First-principles data

Formula & Symmetry & Case & Functional & Volume per atom [Å³ per atom] \\
\hline
BaCa2Zn2CdIn & R3m & 1 + 1 superlattice & r2SCAN meta-GGA & 29.9 \\